{"formula": "Rb₂LiIrI₂Br₄", "sg": "#12", "xc": "PBEsol", "ΔHf [eV per atom]": -1.2}
{"formula": "CaB₂ZrS₃O₃", "sg": "#1", "xc": "WC", "ΔHf [eV per atom]": -2.2}
{"formula": "Ti₂W₃CN₄", "sg": "#156", "xc": "PET-OMat-S (machine-learned potential)", "ΔHf [eV per atom]": -0.8}
{"formula": "Cd₃InGa₈", "sg": "#115", "xc": "r²SCAN", "ΔHf [eV per atom]": 0.1}
{"formula": "Mg₂SbH", "sg": "#129", "xc": "WC", "ΔHf [eV per atom]": -0.3}
{"formula": "Mg3PCl3", "sg": "Pm-3m", "xc": "PBEsol", "ΔHf [eV per atom]": -1.4}
{"formula": "La₂ZrN₃", "sg": "#164", "xc": "BLYP", "ΔHf [eV per atom]": -1.4}
{"formula": "ordered NaCl₀.₇₅Br₀.₂₅", "sg": "#221", "xc": "PBEsol", "ΔHf [eV per atom]": -1.8}
{"formula": "Li₂ZnSnSTe₃", "sg": "#8", "xc": "optB88-vdW", "ΔHf [eV per atom]": -0.7}
{"formula": "LuSc₂AlO₆", "sg": "#146", "xc": "mBEEF", "remark": "doubtful: the cell isn't fully relaxed", "ΔHf [eV per atom]": -3.6}
{"formula": "CaYSbS", "sg": "R3m", "xc": "rSCAN", "remark": "doubtful: it includes the strain energy of another functional's geometry", "ΔHf [eV per atom]": -1.8}
{"formula": "ordered Ba₀.₅Ca₀.₅WS₄", "sg": "#82", "xc": "AM05", "remark": "doubtful: it includes the strain energy of another functional's geometry", "ΔHf [eV per atom]": -0.8}
{"formula": "Pt₅Au", "sg": "#123", "xc": "MS1", "ΔHf [eV per atom]": 0.0}
{"formula": "Ti₂TaN₃", "sg": "#139", "xc": "LDA", "ΔHf [eV per atom]": -1.9}
{"formula": "Zr₂HfNbSe₈", "sg": "#12", "xc": "r2SCAN+rVV10", "ΔHf [eV per atom]": -1.4}
{"formula": "Ta2CuRuNi2Ga2", "sg": "C222", "xc": "HSE06", "ΔHf [eV per atom]": -0.3}
{"formula": "ScMnCo₄", "sg": "#216", "xc": "SevenNet-0 (machine-learned potential)", "ΔHf [eV per atom]": -0.1}
{"formula": "ordered Ga₂.₅Al₀.₅NSb₂", "sg": "#156", "xc": "PET-OMAD-S (machine-learned potential)", "ΔHf [eV per atom]": 0.1}
{"formula": "NaK₂Cl₃", "sg": "#139", "xc": "LDA", "ΔHf [eV per atom]": -2.3}
{"formula": "gallium niobate", "sg": "#216", "xc": "optB88-vdW", "ΔHf [eV per atom]": -2.4}
{"formula": "CaLuS₂", "sg": "#123", "xc": "PBEsol", "ΔHf [eV per atom]": -2.1}
{"formula": "La4Pt2Cu3Ag3", "sg": "Fmm2", "xc": "rev-vdW-DF2", "remark": "doubtful: it includes the strain energy of another functional's geometry", "ΔHf [eV per atom]": -0.5}
{"formula": "ordered Nb₀.₅Ta₀.₅Al", "sg": "#65", "xc": "LDA", "ΔHf [eV per atom]": -0.3}
{"formula": "Hf2InN2", "sg": "P2/m", "xc": "HSE06+D3(BJ)", "ΔHf [eV per atom]": -1.1}
{"formula": "LaOs₂Al₂B", "sg": "#123", "xc": "LDA", "ΔHf [eV per atom]": -0.5}
{"formula": "Ti₆C", "sg": "#162", "xc": "LDA", "remark": "doubtful: it includes the strain energy of another functional's geometry", "ΔHf [eV per atom]": -0.2}
{"formula": "MgScZnNi", "sg": "#216", "xc": "r2SCAN+rVV10", "ΔHf [eV per atom]": -0.3}
{"formula": "LiNbRhIn", "sg": "F-43m", "xc": "PET-OMat-S (machine-learned potential)", "ΔHf [eV per atom]": -0.4}
{"formula": "CdSnF₆", "sg": "#225", "xc": "PBEsol", "ΔHf [eV per atom]": -2.4}
{"formula": "BaZnGa", "sg": "P-6m2", "xc": "SevenNet-l3i5 (machine-learned potential)", "ΔHf [eV per atom]": -0.4}
{"formula": "LiYS₂", "sg": "#141", "xc": "HSE06", "ΔHf [eV per atom]": -2.1}
{"formula": "CsRb2AsF6", "sg": "R3", "xc": "WC", "remark": "doubtful: it includes the strain energy of another functional's geometry", "ΔHf [eV per atom]": -2.5}